{"compound": "Sr2Pt3AuAs4", "space_group": "P-4m2", "system": "Sr_{Pt}^{0} center (4-fold site), periodic cell with 40 atoms", "method": "r2SCAN+SOC", "density of states within about 0.4 eV of the Fermi level [states/eV per atom]": 0.321}
{"compound": "TaNbPdS6", "space_group": "Cm", "method": "r2SCAN+D3(BJ)", "density of states within about 0.4 eV of the Fermi level [states/eV per atom]": 0.123, "shear modulus (Hill average) [GPa]": 28.12, "Young's modulus (Hill average) [GPa]": 70.67, "energy of mixing from Ta2PdS6 and Nb2PdS6 in the C2/m structure [meV/atom]": 0.089, "Poisson's ratio (Hill average)": 0.257}
{"compound": "B2 PdCu", "space_group": "Pm-3m", "system": "Mg substituting for Pd, 25% Mg", "method": "PBEsol+SOC", "density of states within about 0.4 eV of the Fermi level [states/eV per atom]": 0.335}
{"compound": "CrIrGa2", "space_group": "Fm-3m", "system": "Al substituting for Ga, 1 in 16", "method": "DFT (r2SCAN)", "density of states within about 0.4 eV of the Fermi level [states/eV per atom]": 0.372, "spin polarisation near the Fermi level [%]": 55.80, "net spin moment of the cell [μB]": 26.55, "largest spin moment on one atom [μB]": 3.378}
{"compound": "Co7Pd2Ni5", "space_group": "P3m1", "system": "Al_{Co} center (site 6 of 7), 14.3% Al substitution", "method": "DFT (LDA)", "density of states within about 0.4 eV of the Fermi level [states/eV per atom]": 1.394, "spin polarisation near the Fermi level [%]": -47.15, "net spin moment of the cell [μB]": 11.67, "largest spin moment on one atom [μB]": 1.604}
{"compound": "NbW2MoS8", "space_group": "P1", "system": "Cr substituting for W (site 1 of 2), 1 in 6", "method": "DFT-PBEsol", "density of states within about 0.4 eV of the Fermi level [states/eV per atom]": 0.302}
{"compound": "FeAsSb", "space_group": "P2/m", "method": "DFT (r2SCAN)", "density of states within about 0.4 eV of the Fermi level [states/eV per atom]": 0.383}
{"compound": "Cu3SbS4", "space_group": "Fmm2", "method": "DFT (LDA)", "density of states within about 0.4 eV of the Fermi level [states/eV per atom]": 0.313}
{"compound": "tetragonal rutile VO2", "system": "Sc_{V} center, 1/8 substitution", "method": "optB88-vdW", "density of states within about 0.4 eV of the Fermi level [states/eV per atom]": 0.466, "spin polarisation near the Fermi level [%]": 80.85, "net spin moment of the cell [μB]": 5.998, "largest spin moment on one atom [μB]": 1.143}
{"compound": "Ti3Co5B2", "space_group": "P4/mbm", "system": "Va_{B}^{0} center, periodic cell with 40 atoms", "method": "DFT (r2SCAN)", "density of states within about 0.4 eV of the Fermi level [states/eV per atom]": 0.518}
{"compound": "Mg3Cu8In", "space_group": "P3m1", "system": "Sn substituting for Mg (next to 12 Cu, 1 In and 3 Mg), 1 in 9", "method": "BEEF-vdW", "density of states within about 0.4 eV of the Fermi level [states/eV per atom]": 0.342}
{"compound": "AgGa6", "space_group": "P4/mmm", "method": "hybrid DFT (HSE06)", "density of states within about 0.4 eV of the Fermi level [states/eV per atom]": 0.314}